[DFT (r2SCAN)] Fe2Al3(103) surface (space group No. 139), top layer Al, then Fe and, on the other side, top layer Fe, then Al: average surface formation energy = 2.04 J/m², mean surface stress (fxx + fyy)/2 (tension positive) = 0.8 N/m